Simulation summary

DFT-PBEsol run on RbCo2P2 [I4/mmm], on the lattice of CsCo2P2 finished: wavenumber of the lowest-lying optical phonon at the Brillouin zone centre (negative if imaginary) = 71.86 1/cm
DFT-r2SCAN run on barium cadmium aluminum silicide (BaCdAl2Si) [Imm2, no. 44] finished: resistivity ρ at 300 K = 37.7 μΩ-cm
DFT-HSE06 run on ZrPd5 intermetallic [Cmmm, no. 65] (remark: without LO-TO splitting) finished: highest-frequency Γ mode without LO–TO splitting = 201 1/cm
revTPSS run on CsRb2Na3Bi2 [R-3m] finished: average volume per atom = 45.9 Å3/atom
DFT-PBEsol run on W3IrPt2 intermetallic [P4/mmm, no. 123] finished: resistivity ρ at 300 K = 23.3 μΩ-cm
r2SCAN+SOC run on Zn4SSeTe2 [P3m1] finished: effective mass of electrons = 0.15 m0
DD-RSH-CAM run on Zn4Cd2SeS5 [P1, no. 1] finished: computed minimum vertical band gap = 3.247 eV
DFT (LDA) run on calcium silver aluminum telluride (Ca2AgAlTe4) [I-42m, no. 121] finished: computed E_gap = 1.55 eV
DFT-PBEsol run on Mo2Al3 intermetallic [Fdd2, no. 43], with the lattice vectors of Nb2Al3 finished: D(E) averaged from about 0.2 eV below to about 0.2 eV above E_F = 0.781 states/eV per atom
DFT-r2SCAN run on Rb2Cd2OSe2 [C2/m] finished: unit-cell edge length a = 13.21 angstrom, b-axis lattice constant = 4.299 angstrom, unit-cell parameter c = 7.855 angstrom, ρ = 4.961 g/cc, nearest-neighbor distance averaged over all atoms = 2.523 angstrom, conventional unit cell angle β = 121.2 degrees
DFT-PBEsol run on Sc2AgAl intermetallic [P4/mmm, no. 123] finished: B_0 = 86 GPa
DFT-PBEsol run on hafnium cobalt germanide (HfCoGe2) [P4/nmm, no. 129], biaxially strained by +3% in the (110) plane finished: average volume per atom = 16.0 Å3/atom
PET-OMat-S (machine-learned potential) run on Ta2FeCoPd4 intermetallic [Cmmm, no. 65] finished: B_0 = 169 GPa
DFT-HSE06 run on Al3GaN2P2 [P3m1, no. 156], biaxially strained by +4.5% in the (0001) plane finished: average volume per atom = 16.2 Å3/atom
DFT-r2SCAN run on WTa2Mo6 intermetallic [P-31m, no. 162] finished: ρ = 12.83 g/cc, nearest-neighbor distance averaged over all atoms = 2.731 angstrom, unit-cell edge length a = 7.772 angstrom, unit-cell parameter c = 2.775 angstrom, ⟨d_NN⟩ (W site, 14-fold coordination) = 2.921 angstrom
DFT-PBEsol run on Sc4Te7Se [Cm, no. 8] finished: isotropic aggregate V_P = 4.082 km s⁻¹, transverse acoustic velocity v_T in polycrystalline form = 2.328 km s⁻¹, Debye temperature (elastic) = 262.9 K
DFT-PBEsol run on InVO4 [I41/a], on the lattice of ScVO4 finished: computed E_gap = 1.72 eV
DFT-PBEsol run on Cs2La2SSe3 [P3m1] (remark: without LO-TO splitting) finished: highest-frequency Γ mode without LO–TO splitting = 227 1/cm
DFT-r2SCAN run on cesium potassium lead fluoride (CsKPbF6) [P3m1, no. 156] finished: average volume per atom = 18.2 Å3/atom
DFT-r2SCAN run on V3ZnCu intermetallic [I4mm, no. 107] finished: ρλ along the c-axis = 21.45 10⁻¹⁶ Ω m²
HSE06+BSE run on cubic double perovskite NbAlSr2O6, uniaxially strained by +3% along [111] finished: binding energy E_b of the lowest-energy direct exciton = 0.707 eV, BSE refractive index at 589 nm = 2.200
DFT-r2SCAN run on Cs2SbOF5 [I4mm, no. 107] (remark: doubtful: two programs disagree under PBEsol) finished: average volume per atom = 21.8 Å3/atom
DFT-HSE06 run on Bi2TmO4Br [P4/mmm, no. 123], +1.5% biaxial strain in (001), no Poisson relaxation finished: computed E_gap = 0.00 eV
DFT-PBEsol run on monoclinic Cu2GeS3 [Cc, no. 9] (remark: without LO-TO splitting) finished: highest-frequency Γ mode without LO–TO splitting = 389 1/cm
DFT-HSE06 run on indium gallium arsenide (InGa2As3) [Pmm2, no. 25] finished: computed minimum vertical band gap = 0.842 eV
PET-MAD-S 1.6 (machine-learned potential) run on Ti3Pd5 intermetallic [P4/mmm, no. 123], biaxially strained by -0.8% in the (110) plane (remark: without LO-TO splitting) finished: highest-frequency Γ mode without LO–TO splitting = 241 1/cm
DFT-HSE06 run on WPd2 intermetallic [Immm, no. 71], biaxially strained by +1% in the (001) plane finished: D(E) averaged from about 0.2 eV below to about 0.2 eV above E_F = 0.416 states/eV per atom, mean magnitude of the group velocity on the Fermi surface = 6.669 10⁵ m/s, energy relative to the unstrained structure = 4.770 meV/atom, mean in-plane stress (negative in compression) = 5.092 GPa
HSE12s run on magnesium zinc selenide (Mg3ZnSe4) [Amm2, no. 38] (remark: doubtful: it includes the strain energy of another functional's geometry) finished: mixing energy relative to MgSe and ZnSe in the P42/mnm structure = 6.974 meV/atom
PET-MAD-S 1.6+D3(BJ) (machine-learned potential) run on Rb2CdZnBi2 [P-6m2] (remark: without LO-TO splitting) finished: highest-frequency Γ mode without LO–TO splitting = 159 1/cm
PET-MAD-S 1.6 (machine-learned potential) run on RbLi2As [R-3m] finished: average volume per atom = 25.4 Å3/atom
DFT-r2SCAN run on TaNb2 intermetallic [Cmmm, no. 65] (remark: without LO-TO splitting) finished: highest-frequency Γ mode without LO–TO splitting = 207 1/cm
DFT-r2SCAN run on scandium niobium telluride (Sc4NbTe4) [C2/m, no. 12] finished: wavenumber of the lowest-lying optical phonon at the Brillouin zone centre (negative if imaginary) = 58.83 1/cm